Task: estimate the PBE result for CaLaAl8 in Cmmm, No. 65.
Answer: density of states within about 0.2 eV of the Fermi level 0.476 states/eV per atom

Task: estimate the PBEsol result for diplatinum silicide (Pt2Si) in P-62m, No. 189.
Answer: density of states within about 0.2 eV of the Fermi level 0.203 states/eV per atom

Q: What does PBEsol give for In2Ag3Ge2 in C2/m, No. 12?
A: The density of states within about 0.2 eV of the Fermi level is 0.396 states/eV per atom.

Task: estimate the PBE+SOC result for an ultrathin sheet of MoReS2Se2.
Answer: density of states within about 0.2 eV of the Fermi level 0.475 states/eV per atom

Q: What does PBEsol give for TaNb3Se6 in Pm (+2% biaxial strain in the (001) plane, other dimensions held)?
A: The density of states within about 0.2 eV of the Fermi level is 0.468 states/eV per atom, the energy relative to the unstrained cell is 8.672 meV/atom and the mean in-plane stress, positive in tension is 3.588 GPa.

Task: estimate the PBE+D3(BJ) result for hafnium ditelluride (HfTe2) in P-3m1, No. 164 ([1-100] axis strained uniaxially by -3%).
Answer: density of states within about 0.2 eV of the Fermi level 0.311 states/eV per atom, mean Fermi velocity 5.468 10⁵ m/s, energy relative to the unstrained cell 5.956 meV/atom and uniaxial stress, positive in tension -2.200 GPa

Task: estimate the PBEsol result for ZrTiN2 in R-3m, No. 166 ((0001) plane strained biaxially by +2%, remaining dimensions unchanged).
Answer: density of states within about 0.2 eV of the Fermi level 0.392 states/eV per atom

Task: estimate the RPBE result for B2NAs in R3m, No. 160.
Answer: density of states within about 0.2 eV of the Fermi level 0.047 states/eV per atom

Q: What does BLYP give for WMo3 in P2/m, No. 10 (biaxially strained by +1.5% in the (001) plane)?
A: The density of states within about 0.2 eV of the Fermi level is 0.623 states/eV per atom.

Task: estimate the r2SCAN result for rhodium monotelluride (RhTe) in Fm-3m, No. 225.
Answer: density of states within about 0.2 eV of the Fermi level 0.822 states/eV per atom and energy relative to the P63/mmc structure 231.8 meV/atom

Task: estimate the PBEsol result for Fe3CoPd2 in P3m1, No. 156 (remark: doubtful).
Answer: density of states within about 0.2 eV of the Fermi level 1.128 states/eV per atom and spin polarisation near the Fermi level -67.46 %

Task: estimate the r2SCAN result for KCuVN2 in P-4m2, No. 115 ([110] axis strained uniaxially by +2%).
Answer: density of states within about 0.2 eV of the Fermi level 0.262 states/eV per atom, spin polarisation near the Fermi level 98.61 % and largest spin moment on one atom 1.105 μB

Q: What does PBEsol give for Mo3Si in Fm-3m (on the lattice of Fe3Si)?
A: The density of states within about 0.2 eV of the Fermi level is 0.481 states/eV per atom and the mean Fermi velocity is 6.213 10⁵ m/s.

Task: estimate the LDA result for AuSn4 in Ccce, No. 68.
Answer: density of states within about 0.2 eV of the Fermi level 0.414 states/eV per atom

Q: What does PW91 give for TaNbN2 in Pmm2, No. 25?
A: The density of states within about 0.2 eV of the Fermi level is 0.060 states/eV per atom.

Task: estimate the LDA result for Ti2CS2 in I4/mmm, No. 139 (in the Hf2CS2 lattice) (remark: doubtful).
Answer: density of states within about 0.2 eV of the Fermi level 0.425 states/eV per atom

Q: What does PBE give for Ti2WNbRu4 in Pmmm?
A: The density of states within about 0.2 eV of the Fermi level is 0.871 states/eV per atom, the shear modulus (Hill average) is 94.29 GPa and the Young's modulus (Hill average) is 250.2 GPa.

Q: What does PBEsol give for TaWMo2N4 in Pmm2?
A: The density of states within about 0.2 eV of the Fermi level is 0.458 states/eV per atom.

Task: estimate the r2SCAN+rVV10 result for bismuth manganite (BiMnO3) in Pm-3m, No. 221 (remark: doubtful).
Answer: density of states within about 0.2 eV of the Fermi level 0.159 states/eV per atom

Task: estimate the RPBE result for NiCu2Zn in P4/mmm.
Answer: density of states within about 0.2 eV of the Fermi level 0.307 states/eV per atom and mean Fermi velocity 5.966 10⁵ m/s

Task: estimate the LDA result for Ti2SiV in P4/mmm, No. 123.
Answer: density of states within about 0.2 eV of the Fermi level 1.051 states/eV per atom

Task: estimate the PW91 result for HfRuSi4 in Amm2 (at 4 GPa) (remark: doubtful).
Answer: density of states within about 0.2 eV of the Fermi level 0.132 states/eV per atom

Q: What does LDA+SOC give for TaWS2Se2 in P-6m2, No. 187?
A: The density of states within about 0.2 eV of the Fermi level is 0.416 states/eV per atom.

Task: estimate the LAK result for BaCuRuAs2 in I-4m2, No. 119 (biaxially strained by +1.5% in the (001) plane).
Answer: density of states within about 0.2 eV of the Fermi level 0.657 states/eV per atom

Q: What does r2SCAN give for TiCrN in P3m1, No. 156 (remark: doubtful: the average over energy may be far from the value at the Fermi level itself, and can even change the other way)?
A: The density of states within about 0.2 eV of the Fermi level is 0.432 states/eV per atom.

Q: What does LDA give for tungsten mononitride (WN) in P63mc, No. 186?
A: The density of states within about 0.2 eV of the Fermi level is 0.679 states/eV per atom and the mean Fermi velocity is 3.971 10⁵ m/s.

Task: estimate the PBEsol result for CaCu2PbSe4 in I-4, No. 82 (remark: doubtful).
Answer: density of states within about 0.2 eV of the Fermi level 0.351 states/eV per atom

Task: estimate the PBE result for Fe2CoPd5 in P4/mmm, No. 123 (remark: doubtful: the average over energy may be far from the value at the Fermi level itself, and can even change the other way).
Answer: density of states within about 0.2 eV of the Fermi level 0.668 states/eV per atom and spin polarisation near the Fermi level -52.29 %

Q: What does PBEsol give for WP in P63mc?
A: The density of states within about 0.2 eV of the Fermi level is 0.638 states/eV per atom, the mean Fermi velocity is 4.718 10⁵ m/s and the energy relative to the WC type structure is 561.4 meV/atom.

Q: What does GFN1-xTB (tight binding) give for ZrTiSe4 in I-4m2, No. 119 (biaxially strained by +4.5% in the (001) plane)?
A: The density of states within about 0.2 eV of the Fermi level is 0.602 states/eV per atom, the energy relative to the unstrained cell is 47.63 meV/atom and the mean in-plane stress, positive in tension is 6.418 GPa.

Q: What does r2SCAN give for NaPt4Sb2 in R-3m, No. 166 (in the NaCu4Sb2 lattice)?
A: The density of states within about 0.2 eV of the Fermi level is 0.550 states/eV per atom.

Task: estimate the PBEsol result for Tl2KVF6 in Fm-3m, No. 225.
Answer: density of states within about 0.2 eV of the Fermi level 0.743 states/eV per atom, spin polarisation near the Fermi level 100 % and largest spin moment on one atom 1.793 μB